Computed values

With rev-vdW-DF2, we obtain for the reaction Ru(C2H5)Cp(CO)2* → RuCp(CO)2* + C2H5* on Ru(0001) precovered with 7.5 NH per nm² (1.59 nm² cell) a Ru-C distance in the transition state (breaking bond) of 2.70 Å, a magnitude of the transition state's imaginary frequency (rigid slab) of 268 cm-1, a net Bader charge on the adsorbate in the transition state of -0.99 e and a zero-point correction to the forward barrier of -0.05 eV.